First-principles data

At the HSE06 on a learned potential's paths level, migration of the Ga vacancy in wolframite-type gallium orthotantalate (ion charge: 3, path: the easiest) shows a migration barrier of 2.20 eV.
According to r²SCAN, the (100) surface of Y5MgCu4 (P4/mmm) (ending in MgCu4 over 5 Y and, on the other side, ending in 5 Y over MgCu4) has a mean surface energy of 1.38 J/m² and a mean tensile surface stress averaged over directions of 0.8 N/m.
According to r²SCAN with HSE06 band edges, a vacant Te site (Va_Te) in Zn8TeSe7 (#216) (in the growth that favours it most) (remark: further charges may be stable) has a formation energy with Fermi level in mid gap of 1.81 eV.
According to r²SCAN+rVV10 with HSE06 band edges, a Sb substitutional on Se (Sb_Se) in barium hexaselenodiphosphate(IV) (Ba2P2Se6) (#14) (site 4e at 0.33 0.52 0.26) has a transition level above valence band (+3/+2) of 0.31 eV, a transition level below conduction band (+3/+2) of 2.82 eV, a transition level above valence band (+2/+1) of 0.40 eV, a transition level below conduction band (+2/+1) of 2.73 eV, a transition level above valence band (+1/0) of 1.00 eV and a transition level below conduction band (+1/0) of 2.13 eV.
At the r²SCAN+U level, CaTi2O4 (Cmcm) shows a theoretical band gap of 1.26 eV.
According to r²SCAN with HSE06 band edges, Sr vacancy in SrHfSi3O9 (P-6c2) (remark: further charges may be stable) has a unpaired electrons (charge -1) of 1 and a unpaired electrons (charge -2) of 0.00.
At the HSE level, the Y4TiO4Se4(001) surface (#12) (terminated by O over 2 Y, from the bulk band edges) shows an electron affinity of 3.95 eV.
According to r²SCAN, an excess electron self-trapped as a small polaron in Al2Si2O7 (#12) (remark: The perfect crystal gains by a distortion that a defect or a carrier set off in another calculation, so it is probably unstable at 0 K, and these numbers are for the undistorted form) has a trapping energy of 0.16 eV, a level below conduction band of 3.61 eV and a distortion energy of 3.45 eV.
At the r²SCAN level, a self-trapped hole in Cu6Zn3Sn3Se4S8 (Cm) (remark: no self-trapped carrier was found) shows a trapping energy of 0.00 eV.
According to r²SCAN+rVV10 with HSE06 band edges, a native Te interstitial (Te_i) in tetradymite Bi2Te2S (remark: further charges may be stable) has a zero phonon line (electron capture at charge +2) of 0.41 eV, a relaxation energy (electron capture at charge +2) of 0.31 eV, a mean phonon energy (electron capture at charge +2) of 13 meV, a lower bound on the Huang Rhys factor (electron capture at charge +2) of 24.6 and a classical barrier to nonradiative capture (electron capture at charge +2) of 0.01 eV.
According to r²SCAN with HSE06 band edges, a N substitutional on Ge (N_Ge) in Ge5Si11 (#1) (site 1a at 0.0 0.87 0.37) has a transition level above valence band (+1/0) of 0.02 eV, a transition level below conduction band (+1/0) of 1.06 eV, a transition level above valence band (0/-1) of 0.68 eV and a transition level below conduction band (0/-1) of 0.40 eV.
At the r²SCAN+rVV10 with HSE06 band edges level, interstitial H (H_i) in AgScP2Se6 (#163) shows a transition level above valence band (+1/-1) of 1.01 eV and a transition level below conduction band (+1/-1) of 1.38 eV.
According to r²SCAN+rVV10, the BiSnBS4(001) surface (#4) (terminated by Bi over S, from the bulk band edges) has an electron affinity of 3.34 eV.
At the r²SCAN+rVV10 level, V2CSe2 (#164) shows a formation energy of -0.76 eV per atom.
At the r²SCAN level, the La3Pd4Ge4(100) surface (#71) (terminated by La3Pd4Ge4 over La3Pd4Ge4) shows a tensile surface stress averaged over directions of 0.9 N/m.
According to r²SCAN, interstitial vanadium diffusion in zinc-blende gallium(III) phosphide (charge state +2, unpaired electrons: 3) has a migration barrier (in all three dimensions) of 1.58 eV.